Calculated properties

vdW-DF gives Ca2HfTiSb4 [P2/m] (1 + 1 superlattice) a computed band gap of 0.00 eV.